Computed values

With r2SCAN-D4//ωB97X-D3(BJ), we obtain for the ionizing electron–SiH2(NiPr2) collision in the gas phase that yields the SiH2 cation, a neutral NiPr2 fragment and 2 free electrons (remark: not checked against measurements) a thermodynamic threshold energy at 0 K of 11.89 eV.
Calculations on the gas-phase dissociative electron attachment e⁻ + HfCp2H2 → HfCpH2⁻ + Cp with ωB97M-V//ωB97X-D3(BJ) (remark: not checked against measurements; a ground state's spin is unsure) yield a thermodynamic threshold energy at 0 K of 4.54 eV.
With B2GP-PLYP-D3(BJ)//ωB97X-D3(BJ), we obtain for the gas-phase dissociative electron attachment e⁻ + CMe2 → CMe⁻ + CH3 (remark: not checked against measurements; a ground state's spin is unsure) a thermodynamic threshold energy at 0 K of 2.95 eV.
With r2SCAN-D4//ωB97X-D3(BJ), we obtain for the dissociative attachment process e + HfClBr3 → Cl + HfBr3⁻ in the gas phase (remark: not checked against measurements) a thermodynamic threshold energy at 0 K of 4.03 eV.
With B2GP-PLYP-D3(BJ)//ωB97X-D3(BJ), we obtain for the gas-phase ion-pair formation e⁻ + SiHMe(OEt) → SiH(OEt)⁺ + CH3⁻ + e⁻ (remark: not checked against measurements) a thermodynamic threshold energy at 0 K of 10.44 eV.
Calculations on the gas-phase reaction e + Ni(CO)2(PF3) → PF3⁺ + Ni(CO)2 + 2e with ωB97M-V//ωB97X-D3(BJ) (remark: not checked against measurements) yield a thermodynamic threshold energy at 0 K of 12.64 eV.
Calculations on the electron-attachment-induced cleavage of vapor-phase CF3CHFCHF2 into neutral CHF2CHCF3 and the atomic fluorine anion (parent molecule: 1,1,1,2,3,3-hexafluoropropane) with CCSD(T)//ωB97X-D3(BJ) (remark: not checked against measurements) yield a thermodynamic threshold energy at 0 K of 1.35 eV.
Calculations on the dipolar dissociation (DD) channel e⁻ + PtOF2 → F⁻ + [PtOF]⁺ + e⁻ (gas phase) with CCSD(T)//ωB97X-D3(BJ) (remark: not checked against measurements; spin-contaminated) yield a thermodynamic threshold energy at 0 K of 10.16 eV.